MACE-MPA-0 (machine-learned potential) run on Ti4CoNi in Cmmm finished: energy of mixing from Ti2Co and Ti2Ni in the I4/mmm structure = 9.633 meV/atom